{"formula": "In₂TaNbO₈", "sg": "P2, monoclinic", "case": "+1.5% equibiaxial strain in (010), other strain components zero", "xc": "r2SCAN meta-GGA", "remark": "without LO-TO splitting", "top optical phonon [cm⁻¹]": 787}
{"formula": "ZrCuSn", "sg": "P6₃mc, hexagonal", "case": "+1.5% (0001) biaxial strain", "xc": "DFT (PBEsol)", "remark": "without LO-TO splitting", "top optical phonon [cm⁻¹]": 204}
{"formula": "In3AlSe6", "sg": "R3", "xc": "DFT (PBEsol)", "remark": "without LO-TO splitting", "top optical phonon [cm⁻¹]": 264}
{"formula": "CsK₂AsO₄", "sg": "I-42m, tetragonal", "xc": "r2SCAN meta-GGA", "remark": "without LO-TO splitting", "top optical phonon [cm⁻¹]": 789}